Task: estimate the GGA-PBEsol result for Pt4SiGe (I41/amd).
Answer: N(E) within ~0.4 eV of E_F 0.271 states/eV per atom and formation energy referenced to the I4/mmm phases of Pt₂Si and Pt₂Ge 7.846 meV atom⁻¹

Q: What does DFT-LDA give for a nanosheet of ordered MnSe₀.₇₅Te₀.₂₅ (Amm2) (1L) (remark: doubtful: it includes the strain energy of another functional's geometry)?
A: The E_form is -0.13 eV per atom.

Task: estimate the PBEsol+D3 result for a substitutional Ag impurity at the Sr site (Ag_Sr) in MgSrSe₂ (R3̄m) (-1.5% biaxial strain in the (0001) plane (cubic {111}), 1 in 7 substituted) (remark: doubtful).
Answer: net spin magnetisation per cell 0.036 μB and maximum local spin moment 0.005 μB

Task: estimate the AM05 result for the (100) surface plane of ScLa₃ (Imm2) (film 5.4 angstroms in thickness).
Answer: calculated VBM–CBM gap 0.00 eV